Simulation summary

Q: What does DFT (PBEsol) give for Ga6N2P3As in P3m1, #156 (shear strain of +3% between the [1-100] and [0001] directions)?
A: The calculated band gap is 0.00 eV.

Task: estimate the r2SCAN+rVV10 result for trirutile-type MgBi2O6 (ε_biax = +2% in the (001) plane).
Answer: calculated band gap 0.00 eV
Measurements on MgBi2O6 (P42/mnm) find a band gap of 1.8 eV (approximate, n-type conducting).